Computed values

harmonic transition-state theory on rev-vdW-DF2 run on fragmentation of surface-bound SiHOCH(CH2N(CH3)2)(CH3) into SiH and 1-dimethylamino-2-propanolate (dmap) adsorbates on δ-Ni2Si(100) with nickel termination (lattice constants b < a < c), dmap: 1-dimethylamino-2-propoxide (remark: this method missed its lab check on barriers) finished: log10 of the rate constant of the forward reaction in s⁻¹ at 200 °C = 3.0, log10 of the rate constant of the forward reaction in s⁻¹ at 300 °C = 4.7, log10 of the rate constant of the forward reaction in s⁻¹ at 400 °C = 5.8, log10 of the reverse rate constant in s⁻¹ at 300 °C, per site at unit coverages = 6.2
ωB97M-V//ωB97X-D3(BJ) run on Cl⁻ formation from gaseous ScCl2(SH) by electron-induced ion-pair dissociation, leaving ScCl(SH)⁺ (remark: not checked against measurements) finished: thermodynamic threshold energy at 0 K = 8.48 eV
ωB97M-V/SMD//B3LYP-D4 with no outer waters and a literature proton hydration energy run on formation of the [AuCl3(OH)]⁻ anion by H⁺ release from aqueous [AuCl3(H2O)] (remark: this method missed its lab check; the method's mean absolute error on like measurements is 4.1 log units) finished: pKa (25 °C) = -4.2, standard-state reaction Gibbs free energy (25 °C) = -24.2 kJ mol⁻¹
scalar-relativistic r2SCAN run on an isolated pair of neutral Sr and Tl atoms, lowest electronic state found finished: energy separation of the two lowest-lying electronic configurations found at an internuclear distance of 1 Å = 0.73 eV, energy separation of the two lowest-lying electronic configurations found at an internuclear distance of 1.1 Å = 0.67 eV, energy separation of the two lowest-lying electronic configurations found at an internuclear distance of 1.2 Å = 0.53 eV, energy separation of the two lowest-lying electronic configurations found at an internuclear distance of 1.3 Å = 0.34 eV, energy separation of the two lowest-lying electronic configurations found at an internuclear distance of 1.4 Å = 0.15 eV, energy separation of the two lowest-lying electronic configurations found at an internuclear distance of 1.5 Å = 0.02 eV
r2SCAN ΔSCF on r2SCAN+rVV10 geometries run on Si(100)-(2×1), with one OH and one H on each dimer, and every OH on the same side of the row, Cl atom (in Cl2Hf; bonded to Hf; one of 2 alike) of the adsorbed product of the step O-H* + O-HfCl3* → (O)2HfCl2* + HCl (earlier: HfCl4 binds at O-H and loses Cl as HCl), coverage 0.85 per nm² (remark: its lab check passed, but had no case like this; the product may have lower forms) finished: Cl 2p3/2 binding energy (referenced to the vacuum level of the adsorbate-free surface, calibrated to one measured line) = 204.02 eV
DFT-r2SCAN run on polar o-ZrO2 co-doped with cation-site Ga (12.5%) and anion-site F (6.25%), stress-free, one quasi-random Zr28Ga4O60F4 cell finished: mean static dielectric constant at fixed strain = 30.2, static dielectric constant for E ∥ a (long axis), clamped cell = 21.3, low-frequency dielectric constant along [010], clamped cell = 27.6, low-frequency dielectric constant along [001], the polar axis, at constant strain = 41.8
DFT-HSE06 run on monoclinic HfO2 (P21/c, #14), Fe replacing Hf, charge +1, spin 5/2, about C1 symmetry finished: net unpaired spin on all iron atoms combined = 3.70 electrons, net unpaired spin on all hafnium atoms combined = 0.00 electrons, net unpaired spin on all oxygen atoms combined = 1.30 electrons
r2SCAN+rVV10 run on unsupported (110) nanosheet comprising 8 cationic layers of m-Hf0.5Zr0.5O2 (P21/c), Hf and Zr in alternate planes, 1×2 cell, bare (remark: not checked against measurements) finished: E_surf (mean of both faces) = 1.80 J/m², ΔE_tot w.r.t. the bulk P21/c phase = 537.6 meV per cation, ΔE_bulk of the parent phase relative to the m-phase (P21/c) = 0.4 meV per cation, absolute value of the vacuum-level discontinuity across the film = 0.04 eV
r2SCAN ΔSCF on r2SCAN+rVV10 geometries run on amorphous InGaZnO4 with 6.9 OH per nm², surface O atom (bonded to Zn and Ga, and to C of the adsorbate; 0.5 Å below the adsorbate-free surface's top heavy atom) beside intact adsorbed C2H4, coverage 0.86 per nm² (remark: its lab check passed, but had no case like this; one small patch, and a learned potential made the glass; the surface is metastable, as it has a lower form; a bond of the surface opens) finished: O 1s binding energy (referenced to the vacuum level of the adsorbate-free surface, calibrated to one measured line) = 536.28 eV, O 1s BE shift from the substrate signal = 1.73 eV, O 1s core-level shift excluding final-state screening, relative to the same line of the substrate = 0.81 eV, ΔBE_final(O 1s) vs. substrate peak = 0.92 eV
HSE06 on r2SCAN geometries run on In-Zn-O in the amorphous phase (In:Zn at. ratio 1:2), O atom (bonded to 2 In and 2 Zn; 3.21 Å from the defect) (the higher in coupling of 2 such) at an O vacancy holding one H (charge -1; as H on metal; the missing O was bonded to 4 In; nearest metals In at 1.9 Å, In at 2.2 Å, In at 2.3 Å, In at 2.7 Å and Zn at 2.9 Å) (remark: such values missed their lab check; a learned potential made the glass; it may ionize in a larger cell; metals trap two of the electrons, and in HSE06 such forms are almost never as stable as charge +1) finished: C_Q(¹⁷O) = 3.42 MHz
optB86b-vdW on r2SCAN geometries run on orthorhombic MoN (Pnma, #62), vacancy-mediated Ni diffusion, on Mo's site, paired with a vacancy of Mo, axes b < c < a, rich limits set by the pure elements or spontaneous vacancies, ignoring other compounds (remark: the same calculation in r2SCAN missed its lab check; the perfect host can distort, which makes this less sure; diffusion in real samples may be far faster) finished: Mo-rich activation energy for diffusion via equilibrium vacancies = 3.16 eV, N-rich activation energy for diffusion via equilibrium vacancies = 2.08 eV
PBE0-D3(BJ)//ωB97X-D3(BJ) run on the gas-phase ligand exchange Si(OCH3)4 + Si2H6 → SiH(OCH3)3 + CH3OSiH2SiH3 (remark: not checked against measurements) finished: enthalpy of reaction at 298 K = 42.2 kJ mol⁻¹
RPBE-D3//r2SCAN+rVV10 run on HNEt2 adsorbed on amorphous SiO2 with 4.1 OH per nm², coverage 0.69 per nm², intact (remark: the same calculation in r2SCAN+rVV10 missed its lab check; one small patch, and a learned potential made the glass; the surface is metastable, as it has a lower form; at best metastable, as a reacted form is lower in r2SCAN+rVV10) finished: adsorption energy, negative when adsorption is favourable = -1.09 eV
DFT-PBEsol run on anatase TiO2 supercell of 16 formula units with 1 Sc and 1 Ta substituting for Ti, lowest arrangement found, stress-free, space group Pmm2 (remark: not checked against measurements) finished: frequency of the lowest optical mode at Γ in the 48-atom cell without LO-TO splitting = 52 cm⁻¹, frequency of the highest zone-center optical mode (48 atoms per cell, no LO/TO splitting) = 870 cm⁻¹
RPBE//rev-vdW-DF2 run on the reaction Mo(PF3)6(g) + 18 HCOOH(g) → Mo(s) + 18 CO2(g) + 6 PH3(g) + 18 HF(g) (remark: this method missed its lab check, putting depositions too far uphill) finished: E_elec(products) − E_elec(reactants) = 5.83 eV, reaction Gibbs energy at 200 °C with all gaseous species at partial pressures of 1 bar = -11.39 eV, reaction Gibbs energy at 300 °C with all gaseous species at partial pressures of 1 bar = -14.49 eV, reaction Gibbs energy at 400 °C with all gaseous species at partial pressures of 1 bar = -17.61 eV
LDA on r2SCAN+rVV10 geometries run on a shorted capacitor of polar (Pca21) ZrO2 (001) between Mo(110) electrodes, 6 cation planes thick, bcc Mo strained to fit the film, abrupt single-domain model, polarization counted from cubic fluorite (remark: the same calculation in HSE06 missed its lab check; the film is so thin that its interfaces distort its middle) finished: electron Schottky barrier height with polarization pointing away from the interface = 1.14 eV, n-type SBH (polarization into the interface) = 1.03 eV, Φp (P pointing away from the interface) = 2.70 eV, p-type Schottky barrier with polarisation pointing towards the interface = 2.81 eV